Calculated properties

Formula  Space group  System  Method  Remark  Result
Cs3AuGe4  Pmmn  holes  HSE06+SOC  -  maximum S²σ/τ at 300 K 24 ×10¹⁰ W/(m K² s); maximum S²σ/τ at 600 K 61 ×10¹⁰ W/(m K² s); maximum S²σ/τ at 900 K 94 ×10¹⁰ W/(m K² s)
In2Ag2Se3S  C2  electrons as charge carriers  HSE06+SOC  -  maximum S²σ/τ at 300 K 1.4 ×10¹⁰ W/(m K² s); maximum S²σ/τ at 600 K 3.8 ×10¹⁰ W/(m K² s); maximum S²σ/τ at 900 K 6.9 ×10¹⁰ W/(m K² s)
SrCu2F8  I422  holes  r2SCAN+SOC  The holes are so heavy that they may hop rather than move in bands, which the calculation assumes  maximum S²σ/τ at 300 K 9.2 ×10¹⁰ W/(m K² s); maximum S²σ/τ at 600 K 8.5 ×10¹⁰ W/(m K² s); maximum S²σ/τ at 900 K 6.6 ×10¹⁰ W/(m K² s)
1T-PtSe2  -  electrons as charge carriers  r2SCAN+SOC  The undoped crystal's own electrons and holes change the coefficient by 10 μV/K or more up to 10²⁰ per cm³ at 300 K, up to 10²⁰ at 600 K and up to 10²¹ at 900 K, and the second set's often at heavier doping and lower temperature too. Those values hang on the overlap, and on giving electrons and holes the same relaxation time. r2SCAN can close a real gap. HSE06 gives these bands no gap  maximum S²σ/τ at 300 K 50 ×10¹⁰ W/(m K² s); maximum S²σ/τ at 600 K 120 ×10¹⁰ W/(m K² s); maximum S²σ/τ at 900 K 160 ×10¹⁰ W/(m K² s)
C6H12CaO14P2  P-1  electrons  r2SCAN+SOC  -  maximum S²σ/τ at 300 K 6.3 ×10¹⁰ W/(m K² s); maximum S²σ/τ at 600 K 9.7 ×10¹⁰ W/(m K² s); maximum S²σ/τ at 900 K 10 ×10¹⁰ W/(m K² s)
TiGaLaO5  C2/c  holes  r2SCAN+SOC  -  maximum S²σ/τ at 300 K 18 ×10¹⁰ W/(m K² s); maximum S²σ/τ at 600 K 35 ×10¹⁰ W/(m K² s); maximum S²σ/τ at 900 K 40 ×10¹⁰ W/(m K² s)
Ge7Si25  P1  holes  r2SCAN+SOC  The undoped crystal's own electrons and holes change the coefficient by 10 μV/K or more up to 10¹⁸ per cm³ at 600 K and up to 10¹⁹ at 900 K, and the second set's often at heavier doping and lower temperature too. Those values hang on the gap, and on giving electrons and holes the same relaxation time. r2SCAN usually makes a gap too narrow. HSE06 gives these bands a gap of 1.03 eV  maximum S²σ/τ at 300 K for abs(S) ≥ 100 μV/K 9.3 ×10¹⁰ W/(m K² s)
BiTeS  C2/m  electrons as charge carriers  r2SCAN+SOC  The undoped crystal's own electrons and holes change the coefficient by 10 μV/K or more up to 10²⁰ per cm³ at 300 K, up to 10²⁰ at 600 K and up to 10²⁰ at 900 K, and the second set's often at heavier doping and lower temperature too. Those values hang on the overlap, and on giving electrons and holes the same relaxation time. r2SCAN can close a real gap. HSE06 gives these bands no gap  maximum S²σ/τ at 300 K 34 ×10¹⁰ W/(m K² s); maximum S²σ/τ at 600 K 66 ×10¹⁰ W/(m K² s); maximum S²σ/τ at 900 K 79 ×10¹⁰ W/(m K² s)
IrP2  P21/c  holes  HSE06+SOC  -  maximum S²σ/τ at 300 K 18 ×10¹⁰ W/(m K² s); maximum S²σ/τ at 600 K 50 ×10¹⁰ W/(m K² s); maximum S²σ/τ at 900 K 81 ×10¹⁰ W/(m K² s)
Nb2SbO7F  Cmmm  holes  HSE06+SOC  -  maximum S²σ/τ at 300 K 16 ×10¹⁰ W/(m K² s); maximum S²σ/τ at 600 K 32 ×10¹⁰ W/(m K² s); maximum S²σ/τ at 900 K 44 ×10¹⁰ W/(m K² s)
AlGaMgTe4  I-4  electrons as charge carriers  HSE06+SOC  -  maximum S²σ/τ at 300 K 4.7 ×10¹⁰ W/(m K² s); maximum S²σ/τ at 600 K 15 ×10¹⁰ W/(m K² s); maximum S²σ/τ at 900 K 26 ×10¹⁰ W/(m K² s)
Si2CN4  Aea2  electrons as charge carriers  HSE06+SOC  -  maximum S²σ/τ at 300 K 9.5 ×10¹⁰ W/(m K² s); maximum S²σ/τ at 600 K 30 ×10¹⁰ W/(m K² s); maximum S²σ/τ at 900 K 51 ×10¹⁰ W/(m K² s)